First-principles data

Calculations on niobium iron boride (Nb2Fe21B6) [Fm-3m] with DFT (r2SCAN) yield a m(Nb) of -0.77 μB and a m(B) of -0.21 μB.

Calculations on cesium bismuth beryllium sulfide (CsBiBeS3) [P2_1/m] with hybrid DFT (HSE06) yield a calculated smallest valence-to-conduction band separation at the same k-point of 2.92 eV, a calculated Eg^SOC of 2.02 eV and a calculated smallest direct gap including spin–orbit coupling (SOC) of 2.16 eV.

Calculations on barium bismuth scandium oxide (Ba3Bi2ScO9) [P-3m1] with DFT (r2SCAN) yield an E_f of -2.42 eV per atom.

With DFT (r2SCAN), we obtain for cerium thorium silicide (Ce2ThSi6) [P6/mmm] an avg. Bader charge (Ce) of 1.39 e, an avg. Bader charge (Th) of 1.64 e and an avg. Bader charge (Si) of -0.74 e.

With r²SCAN+rVV10, we obtain for rhodium fluoride (RhF5) [C2/c] a total magnetic moment per atom of 0.00 μB/atom.

Calculations on YRhAg2 [I4/mmm] with DFT (r2SCAN) yield an average interband contribution to Im(ε) in the 800–2500 nm range of 17.

Calculations on lanthanum nickel germanide (LaNi2Ge) [Pmma] with DFT (r2SCAN) yield an EFG Vzz (La) of -2.69 ×10²¹ V/m², an asymmetry parameter of the electric field gradient at La of 0.10, a La quadrupolar coupling constant CQ (absolute value) of 13.4 MHz, a highest ν_NQR(La) of 2.86 MHz, an EFG Vzz (Ge) of 3.14 ×10²¹ V/m² and an asymmetry parameter of the electric field gradient at Ge of 0.01.

With DFT (r2SCAN), we obtain for intermetallic Zr6Rh5Pt [Immm] an occupation n_4d per Zr atom of 2.9, a band center ε_4d − EF of occupied Zr states of -3.01 eV, an occupation n_4d per Rh atom of 8.3, a band center ε_4d − EF of occupied Rh states of -3.19 eV, an occupation n_5d per Pt atom of 8.9 and a band center ε_5d − EF of occupied Pt states of -4.41 eV.